P42/nmc tetragonal ZrO₂, Dy on 18.8% of cation sites, compensating O vacancies on 4.69% of O sites, stress-free, Zr₂₆Dy₆O₆₁ SQS supercell, one configuration
functional: r²SCAN+rVV10
remark: nearer to cubic than to tetragonal
effective number of nearest neighbors of Dy: 7.8
average bond length of Dy: 2.332 Å
effective number of nearest neighbors of Zr: 6.8
average bond length of Zr: 2.157 Å
effective number of nearest neighbors of O: 3.6
average bond length of O: 2.182 Å

AlH(CH₃)₂Cl* + CoCl* → Al(CH₃)₂Cl* + CoHCl* on CoAl(110) (Al/Co termination)
functional: optB88-vdW//rev-vdW-DF2
remark: the same calculation in rev-vdW-DF2 missed its lab check; the program warned about an electronic state; the path may rise further; only an estimate, as no saddle converged
transition-state energy relative to the separately adsorbed reactants: 0.75 eV

Ta at the Σ5 (210)[001] symmetric tilt grain boundary in fcc Rh, substituting for Rh 1.9 Å from the boundary plane, one solute atom per 0.81 nm²
functional: DFT (r2SCAN)
remark: this method missed its lab check
segregation energy from substitutional solution in bulk rhodium (negative when the solute is bound): -0.04 eV

gaseous FeH, name: iron monohydride
functional: ωB97M-V//ωB97X-D3(BJ)
remark: not checked against measurements
vertical ionization energy: 7.61 eV
adiabatic IP: 7.62 eV
electron affinity at the fixed neutral geometry: 0.63 eV
adiabatic electron affinity Eea: 0.69 eV
first VDE of the corresponding monoanion: 0.76 eV

anatase TiO2 with 7 Sn for Ti in 8 formula units, one quasi-random cell, stress-free
functional: DFT (LDA)
remark: the same calculation in r2SCAN+rVV10 missed its lab check; these methods wrongly put other TiO2 phases below rutile
E − E_rutile: 221.9 meV per formula unit

CaCo2Si2 (I4/mmm)
functional: DFT (PBEsol)
remark: not checked against measurements
areal ballistic conductance for transport normal to the (001) plane: 0.580 ×10¹⁵ S/m²
areal ballistic conductance for transport normal to the (100) plane: 0.465 ×10¹⁵ S/m²
areal ballistic conductance for transport normal to the (110) plane: 0.458 ×10¹⁵ S/m²
areal ballistic conductance for transport normal to the (101) plane: 0.487 ×10¹⁵ S/m²
areal ballistic conductance for transport normal to the (111) plane: 0.466 ×10¹⁵ S/m²
⟨G/A⟩ in the ballistic limit, averaged over all plane normals: 0.504 ×10¹⁵ S/m²

CH₃C(CH)OH* dissociation to CH₃C(C)OH* + H* at the (111) surface of copper
functional: harmonic transition-state theory on r²SCAN+rVV10//rev-vdW-DF2
remark: the same calculation in rev-vdW-DF2 missed its lab check on barriers
base-10 logarithm of the forward reaction rate constant in s⁻¹ at 200 °C: 4.6
base-10 logarithm of the forward reaction rate constant in s⁻¹ at 300 °C: 6.1
base-10 logarithm of the forward reaction rate constant in s⁻¹ at 400 °C: 7.1
log10 of the reverse rate constant in s⁻¹ at 300 °C, per site at unit coverages: 6.9

bare Ru(0001) versus hydroxylated monoclinic ZrO2(-111), with 4.5 bridging OH per nm², initial uptake of bis(ethylcyclopentadienyl)ruthenium after the inhibitor bis(dimethylamino)dimethylsilane (100 Pa; a full layer wherever it stays), precursor at 10 Pa
functional: transition-state theory on optB88-vdW//r²SCAN+rVV10 (no better than guessing on published processes)
remark: r2SCAN+rVV10 missed its lab check on sticking probabilities; first steps on ideal surfaces, not a film's selectivity; this approach missed its lab check on selectivity; uptake on Ru(0001) is rough; uptake on ZrO2 may be too low
base-10 logarithm of the uptake rate on Ru(0001) relative to ZrO₂ at 150 °C: 60.8
base-10 logarithm of the uptake rate on Ru(0001) relative to ZrO₂ at 250 °C: 49.2